Calculations on MoOF4 adsorbed on β-Si3N4(0001) surface with OH and NH densities of 6.0 and 6.0 nm⁻², respectively (1.50 nm² of surface per supercell) with optB88-vdW//r2SCAN+rVV10 (remark: not checked against measurements; includes a surface proton's move; the slab has a lower form) yield an adsorption energy for molecular (undissociated) adsorption, negative if favorable of -1.17 eV.
With rev-vdW-DF2, we obtain for a 4-atom Ir cluster on hydroxylated α-Al2O3(0001), with 15.3 bridging OH per nm² (unreacted on the surface) (remark: the same calculation in r2SCAN+rVV10 missed its lab check; the flat form isn't level) an energy of the heaped or upright form less the flat-lying form of -0.74 eV.
Calculations on gas-phase dissociative attachment (e + ZrCl4(PH3) → PH3 + ZrCl4⁻) with ωB97M-V//ωB97X-D3(BJ) (remark: not checked against measurements) yield a thermochemical threshold Eth(0 K) of -1.32 eV.
Calculations on an O atom (bonded to 1 In, 1 Ga and 1 Zn; to 1 In, 1 Ga and 2 Zn without the defect; 2.64 Å from the defect) at an O vacancy (charge 0; the missing O was bonded to 1 In, 1 Ga and 1 Zn; nearest metals Zn at 1.6 Å, Ga at 1.9 Å, In at 1.9 Å, Ga at 2.6 Å and Ga at 3.0 Å) in a-InGaZnO4 with r²SCAN (remark: not checked against measurements; a learned potential made the glass; with the core hole its sign may differ) yield an initial-state O 1s core-level shift (CLS) from the mean O binding energy in the defect-free film of -0.28 eV and an O 1s binding energy shift in the initial-state approximation, relative to the same atom without the defect of -0.21 eV.
With r²SCAN, we obtain for a substitutional nitrogen impurity (N_O) in an amorphous oxide of In and Zn in the atomic ratio 2:1 (at an O site originally bonded to Zn at 1.87 Å, In at 2.04 Å, Zn at 2.05 Å) (remark: a learned potential made the glass; not checked against measurements, and a related check on crystals missed; the RPA puts such levels lower in energy; one site in one model; in a larger cell the conduction band may take its electrons) a (+/-) CTL below the CBM of 0.05 eV.
With ωB97M-V//ωB97X-D3(BJ), we obtain for gaseous FeF(CO)3⁺ (cation of: tricarbonylfluoroiron) a ground-state multiplicity of 5.
With RPBE-D3//r2SCAN+rVV10, we obtain for CH2F2 on amorphous HfO2 with 6.7 OH/nm² (not dissociated, surface concentration 0.84E14 cm-2) (remark: not checked against measurements; one small patch, and a learned potential made the glass) an adsorption energy (negative if bound) of -0.39 eV.
With transition-state theory on HSE06-D3(BJ)//r2SCAN+rVV10 with a ωB97M-V cluster correction, we obtain for the etch step (*O)2SiF2 + H2O(g) → (*O)SiF2(OH) + *OH (H2O breaking the Si-O back bond; once the site has reacted with 1 HF) on α-cristobalite SiO2(101) with a surface F concentration of 4.9 × 10¹⁴ atoms/cm² (simulation box with 1.63 nm² in-plane area) (remark: r2SCAN+rVV10 missed its lab check on barriers; a lower path may exist) a log base 10 of the number of barrier crossings per second per open site from the gas at 25 °C and 1 Torr of -14.3, a log base 10 of the number of barrier crossings per second per open site from the gas at 250 °C and 1 Torr of -7.3, a log base 10 of the number of barrier crossings per second per open site from the gas at 600 °C and 1 Torr of -3.4, a decadic logarithm of the barrier-crossing rate constant in s⁻¹ from the adsorbed state at 25 °C of -7.9 and a decadic logarithm of the barrier-crossing rate constant in s⁻¹ from the adsorbed state at 250 °C of 0.3.
With PBE0-D3(BJ)//ωB97X-D3(BJ), we obtain for the pre-reaction complex of the gas-phase reaction Si(CH3)3(OCH3) + SiF(OH)(OSiH3)2 → Si(CH3)3(OSiF(OSiH3)2) + CH3OH (singlet; second reactant: a molecular model of a silanol beside a fluoride; surface modeled: silica) (remark: not checked against measurements) a H − H(separated reactants) at 298 K of -42.8 kJ mol⁻¹.
With ωB97X-D3(BJ), we obtain for the reactant complex of the gas-phase reaction Zr(N(CH3)2)4 + Si(OH)(NH2)3 → Zr(OSi(NH2)3)(N(CH3)2)3 + HN(CH3)2 (singlet; second reactant: a molecular model of a silanol on nitride; surface modeled: silicon nitride) a ΔS with respect to the free reactants at 298 K and 1 bar of -212.0 J/(mol K), a zirconium–nitrogen interatomic distance for the additional bond joining the reactants of 2.53 Å, an order of the additional zirconium-nitrogen bond between the two reacting species from Mayer analysis of 0.32 and a Hirshfeld partial charge summed over the first reactant's atoms of -0.07 e.
With r2SCAN+rVV10 with PBEsol's Born charges and ε∞, we obtain for a perovskite SrTiO3 supercell of 8 formula units with 1 Sr removed and 2 H added interstitially (stress-free Pm cell, most stable ordering found, pseudocubic frame with a ≤ b ≤ c, single-domain state at 0 K, strain held fixed) (remark: this method missed its lab check; the cell is polar, so this may be a frozen ferroelectric's response; omits the quantum motion that keeps real SrTiO3 non-polar) a dielectric constant along b between fields of ±1 MV/cm of 103, an induced polarisation along the b axis at 1 MV/cm of 9.04 μC/cm2 and a b-axis energy storage density (ESD) at 1 MV/cm of 3.60 J/cm³.
With PBE0-D3(BJ)/SMD//B3LYP-D4, we obtain for the conversion of H2O2 and Ge(OH)(GeH3)2(SiH3) to H2O and Ge(OH)(GeH3)(SiH3)(OGeH3) in an aqueous medium (undissociated solutes at 1 mol L⁻¹ in pure water, no explicit solvent molecules) (remark: checked against only a few measurements) a reaction Gibbs energy ΔrG at 25 °C of -344.4 kJ mol⁻¹.
Calculations on gaseous W(CO)5 (name: pentacarbonyltungsten) with binary-encounter-Bethe (BEB) theory on Hartree-Fock orbitals with an ωB97M-V threshold (remark: not checked against measurements; its ionization threshold is unsure; Hartree-Fock's electronic state may differ from DFT's) yield a σ_ion (total, electron impact, 10 eV) of 1.11 Å², a σ_ion (total, electron impact, 12 eV) of 2.22 Å², a σ_ion (total, electron impact, 15 eV) of 3.56 Å², a σ_ion (total, electron impact, 20 eV) of 6.09 Å², a σ_ion (total, electron impact, 30 eV) of 11.6 Å² and a σ_ion (total, electron impact, 50 eV) of 16.6 Å².
Calculations on Al on B's site in BN (space group F-43m) (neutral) with r2SCAN + T-matrix and Boltzmann transport (remark: this method missed its lab check) yield a defect concentration at which κ_latt(300 K) is 10% below its defect-free value of 6.1e+18 cm^-3 and a defect concentration at which κ_latt(300 K) is 50% below its defect-free value of 1.3e+20 cm^-3.
Calculations on the reaction Al(CH2CHCH2)(CH3)* → Al(CH3)* + CH2CHCH2* on Al/Co-terminated CoAl(110) with optB88-vdW//rev-vdW-DF2 (remark: the same calculation in rev-vdW-DF2 missed its lab check) yield an activation barrier relative to the adsorbed reactant of 0.17 eV.
With r2SCAN+rVV10//rev-vdW-DF2, we obtain for the reaction Ir(cyclo[CH2CH2CHCHCH2CHCHCH])(EtCp)* → Ir(EtCp)* + cyclo[CH2CH2CHCHCH2CHCHCH]* on Al/Ir-terminated IrAl(110) (remark: this method puts whole depositions too far uphill) a ΔE of reaction with adsorbates at infinite separation of -0.41 eV.
With r²SCAN, we obtain for an O atom (bonded to 4 In; to 3 In without the defect; 3.66 Å from the defect) at an O vacancy holding one H (charge -1; as H on metal; the missing O was bonded to 3 In; nearest metals In at 2.1 Å, In at 2.4 Å, In at 2.5 Å, In at 3.2 Å and In at 3.6 Å) in a-In2O3 (remark: not checked against measurements; a learned potential made the glass; it may ionize in a larger cell; metals trap two of the electrons, and in HSE06 such forms are almost never as stable as charge +1; includes a lasting rearrangement of the glass; without the cell's charged background, about 0.2 eV higher per unit of positive charge; with the core hole its sign may differ) an initial-state O 1s core-level shift (CLS) from the mean O binding energy in the defect-free film of 0.30 eV and an O 1s binding energy shift in the initial-state approximation, relative to the same atom without the defect of 0.31 eV.
With RPBE, we obtain for interstitial C (C(i)) diffusion in rhodium (path: the lowest for long-range travel) a migration energy of 1.56 eV.
With r2SCAN on r2SCAN+rVV10 geometries, we obtain for Ga-for-Al substitution at the (21-30) 180° domain wall of wurtzite-structure AlN (IDB*-type boundary kinked every 2½ cells, advancing by displacement of its kinks, defect in the 0 charge state, 82 Å² of wall per defect) (remark: not checked against measurements) a migration barrier for the domain-wall step through the defect, easier direction of 1.034 eV, an energy barrier for the DW to step through the point defect, hard direction of motion of 1.035 eV, an overall DW propagation barrier across the defect site (easier direction) of 1.143 eV, an Ea for domain-wall motion past the defect (overall, hard direction) of 1.143 eV and a pristine-wall migration barrier for the same area of wall of 1.027 eV.
With rev-vdW-DF2, we obtain for an antiparallel bilayer of SnSe2 sliding from AbC AcB to AbC BaC stacking (under a vertical pressure of 4 GPa, sites lettered from the bottom, anions in capitals) (remark: the same calculation in r2SCAN+rVV10 missed its lab check; sensitive to the choice of valence shells) a shear domain-wall width w from the Frenkel-Kontorova (FK) model of 1.81 nm.
With r2SCAN+rVV10, we obtain for Sc-substituted AlN in the layered hexagonal phase, kept flat, with Sc at 33.3% cation-site occupancy (film constrained in plane to the (0001) net of the wurtzite phase, equibiaxial strain 0%, alloy modeled by one Al32Sc16N48 SQS) an Al effective coordination number of 3.6, a mean bond length around Al of 1.861 Å, a Sc effective coordination number of 4.4, a mean bond length around Sc of 2.043 Å, a N effective coordination number of 3.6 and a mean bond length around N of 1.909 Å.
With ωB97M-V//ωB97X-D3(BJ), we obtain for the gas-phase dissociation GaCl2(dmp)⁻ (rearranged) → GaCl2 + dmp⁻ (dmp: 3-dimethylaminopropyl) (remark: not checked against measurements) a dissociation energy (T = 0 K) of 4.26 eV.
With r²SCAN, we obtain for an O vacancy with added 2 H near the interface of nitrided SiO2 on the polar faces of 4H-SiC (0.9 Å into the amorphous SiO2 from interface 1, the Si face, (0001), of 4H-SiC against nitrided SiO2) (remark: one site in one model; this method missed its lab check) a Si-H bond distance, charge state 0 of 1.461 Å, a harmonic Si-H bond-stretching frequency, q = 0 of 2345 cm-1, a fundamental Si-H stretch frequency (anharmonic), charge state 0 of 2285 cm-1, a harmonic Si–²H stretching frequency, charge state 0 of 1687 cm-1 and an anharmonically corrected Si-D stretch wavenumber for charge state 0 of 1656 cm-1.
With r2SCAN+rVV10 on rescaled rev-vdW-DF2 geometries, we obtain for substitutional S on the Ni site 4.4 Å below the Ni-terminated δ-Ni2Si(100) surface (indices refer to a cell with b < a < c) (remark: the same calculation in rev-vdW-DF2 missed its lab check on pure metals; the clean slab may be magnetic) a substitution energy with S referenced to gas-phase H2S minus H2 and Ni to ferromagnetic bulk Ni of 3.26 eV.
With r2SCAN+rVV10, we obtain for SiH3(NMe2) adsorbed on a free sheet of graphene (not dissociated, surface concentration 0.77E14 cm-2) (remark: not checked against measurements) an adsorption energy (negative if bound) of -0.46 eV.
With ωB97M-V//PBE0-D3(BJ), we obtain for the gas-phase reaction Mn(iPr-amd)2 + HF → MnF(iPr-amd) + HiPr-amd (iPr-amd: N,N'-diisopropylacetamidinato) (remark: not checked against measurements) a heat of reaction at 298 K (ΔH, negative if exothermic) of -0.9 kJ mol⁻¹, a ΔGr at 298 K and 1 bar of -18 kJ mol⁻¹, a ΔGr at 500 K and 1 bar of -32 kJ mol⁻¹ and a ΔGr at 700 K and 1 bar of -45 kJ mol⁻¹.
Calculations on O_i point defect near the interface of a-HfO2 on a-InGaZn4O7 (depth 1.2 Å in a-HfO2 from interface 1, 2 O bonds at charge +2, 2 Hf + 1 Zn bonds at charge -2, Fermi level at the a-InGaZn4O7 valence-band maximum, referenced to O2 molecules) with HISS (remark: one site in one model; not checked against measurements) yield a ΔEf, charge state +1 of -0.44 eV.
With r2SCAN+rVV10//rev-vdW-DF2, we obtain for the reaction Cu(hfac)(cod)* + H* → Cu(cod)* + Hhfac* on Cu(111) (Hhfac: hexafluoroacetylacetone (enol), cod: 1,5-cyclooctadiene, hfac: hexafluoroacetylacetonate) (remark: the same calculation in rev-vdW-DF2 missed its lab check; DFT didn't follow the whole path) an energy barrier measured from the isolated adsorbed reactants of 0.75 eV.
Calculations on interstitial Cl in rutile TiO2 (space group P42/mnm) (with the pure elements as reservoirs) with r2SCAN with HSE06 band edges (remark: a lower state may be missing; the guest may have taken a host atom's site; not checked against measurements) yield an E_form (EF at midgap) of 4.60 eV and a preferred defect charge q with the electron chemical potential at mid-gap of 1 e.
With HSE06-D3//r2SCAN+rVV10, we obtain for Ta(NtBu)(NEt2)3 adsorbed on bare Cu2O(111) (not dissociated, surface concentration 0.81E14 cm-2) (remark: not checked against measurements; the surface is metastable, as it has a lower form) an adsorption energy (negative if bound) of -3.23 eV.
Calculations on an hcp Ru bicrystal interface, asymmetric 80° grain boundary, plane pair (-8 5 3 1)/(1 3 -4 -11) with RPBE (remark: not checked against measurements) yield a GB energy of 1.6 J m-2.
Calculations on (Al,Ge):ZrO2, tetragonal P42/nmc, 12.5% Al plus 6.25% Ge cation-site substitution with compensating vacancies on 3.12% of O sites (cell and ions relaxed to zero stress, single Zr26Al4Ge2O62 SQS cell) with r²SCAN (remark: the same calculation in r2SCAN+rVV10 missed its lab check; the tetragonal cell is distorted, and is tetragonal only on average) yield a tr(ε^S)/3 (static, relative) of 25.1, a lowest principal clamped static permittivity ε^S of 19.8, an intermediate principal low-frequency dielectric constant at constant strain, ionic plus electronic of 25.3 and a largest principal static relative permittivity ε^S of 30.4.